Calculated properties

We ran transition-state theory on HSE06-D3(BJ)//r²SCAN+rVV10 on the reaction O-SiMe(OMe)2* + O3 → O-Si(OMe)2(OOOMe)* (oxidant's insertion; following O-H* + SiMe(OMe)3 → O-SiMe(OMe)2* + MeOH; the grafted Si is bonded to one O of the surface) on α-cristobalite SiO2(101) with 4.9 single silanols per nm² (1.63 nm² cell) (remark: not checked against measurements; a spin crossing wasn't calculated; one determinant describes ozone poorly; other bonds change too) and found that its log10 of the rate constant of crossing the barrier in s⁻¹ (from the adsorbed state, 300 °C) is 0.0 and its log10 of the rate constant of crossing the barrier in s⁻¹ (from the adsorbed state, 400 °C) is 1.7.